Simulation summary

| Compound | Space group | System | Theory | Theoretical smallest direct gap [eV] |
|---|---|---|---|---|
| AcGaF6 (actinium gallium fluoride) | R-3m | (11-20) face, 7.1 Å film | hybrid DFT (HSE06) | 8.445 |